Calculated properties

Calculations on two-step thermal ALD cycle (Ni(EtCp)2 / Al(CH3)3) depositing Ni2Al3 on Al-terminated Ni2Al3(10-11) (doses: 10 Pa for 2 s then 100 Pa for 10 s, with 5 s purges) with a mean-field microkinetic model on RPBE//rev-vdW-DF2 (worse than guessing on published processes) (remark: this model missed its lab check; the model has no sink for the precursor's carbon, so any that stays limits growth; saturation is unsure, as dense layers rebuild the surface; no growth of Ni2Al3, with solid C favoured; that may be false, as this functional puts deposition too far uphill) yield a net growth per cycle (GPC) of Al at 200 °C of 0.00 atoms/nm² and a net growth per cycle (GPC) of Ni at 200 °C of 0.00 atoms/nm².